DFT results

Task: estimate the HISS result for the (010) surface of HgZn3STe3 [Amm2] (17.0 Å film).
Answer: calculated E_g 1.30 eV

Q: What does DFT (PBEsol) give for Ba8Pt3Pd2(110) [C2/m] (22.9 Å thick film)?
A: The calculated E_g is 0.00 eV.

Q: What does HISS give for YAgAl4Ge2(11-20) [R-3m] (4.2 Å thick film)?
A: The calculated E_g is 0.00 eV.

Q: What does MVS give for VRuCoGa(110) [P4mm] (8.4 Å thick film)?
A: The calculated E_g is 0.00 eV.